Computed values

Task: estimate the PBEsol result for SnSi5 (P-3m1) (on the lattice of GeSi5).
Answer: lowest optical phonon at the zone centre (negative if imaginary) 35.68 cm⁻¹

Task: estimate the MACE-MPA-0 (machine-learned potential) result for Heusler InAg<sub>2</sub>Li (Fm-3m).
Answer: lowest optical phonon at the zone centre (negative if imaginary) 82.58 cm⁻¹